First-principles data

Li3NaC4 (Pmm2, no. 25), P-for-C substitution (P_C) (3-fold site), 1 in 16 | PBE | net spin moment of the cell: 1 μB | largest spin moment on one atom: 0.240 μB
α-GaN(10-10) surface, 11.2 Å film | PBE0@PBE | theoretical smallest direct gap: 3.304 eV [observed: bulk GaN (P63mc): band gap 3.5 eV (bulk)]
SnCuAg(100) surface (I4/mmm, no. 139), 8.2 Å film | LDA | density of states within about 0.2 eV of the Fermi level: 0.356 states/eV per atom
tetragonal InTe (I4/mcm, no. 140) | PBE | lattice constant a: 8.629 Å | lattice constant c: 7.231 Å | density: 5.981 g/cm³ | mean distance to the nearest neighbour: 3.049 Å | shortest distance between two atoms: 2.861 Å [observed: a = 8.42, c = 7.12 Å (TlSe type (B37)), density 6.29 g/cm³ (298 K)]
2H-SiC, Sb-for-C substitution (Sb_C), 1 in 24 | GFN1-xTB (tight binding) | theoretical widest gap near the Fermi level: 2.006 eV | theoretical gap between filled and empty levels: 0.000 eV [observed: undoped SiC (2H, P63mc): band gap 3.2 eV]
Co2FeMn(010) surface (Imm2, no. 44), 8.0 Å film | MACE-MPA-0 (machine-learned potential) | surface energy: 2.21 J/m2
fcc Cu(001) surface, 7.1 Å film | MEAM (force field) | surface energy: 1.36 J/m2 [observed: Cu (Fm-3m): mean surface energy 1.65 J/m² (solid-vapor)]
AlGa3S6 (R3, no. 146), Pb-for-Ga substitution (Pb_Ga) (site 2 of 3), 1 in 9 | MS2 (remark: doubtful) | net spin moment of the cell: 0.247 μB | largest spin moment on one atom: 0.036 μB
In3AlAsSb3 (R3m, no. 160) | PBEsol | formation energy: -0.10 eV/atom
Sn2GeSSe5, In-for-Sn substitution (In_Sn) (next to 2 S and 4 Se) in a sheet, 16.7% In | revPBE+D3(BJ) (remark: doubtful) | work function: 5.81 eV
ReHfSi(10-10) surface (P-62m, no. 189), 6.0 Å film | PBEsol | work function: 4.25 eV
GeS, neutral vacant Ge site (Va_Ge) in a sheet, 32-atom cell | HSE06@PBE | ionization potential: 5.65 eV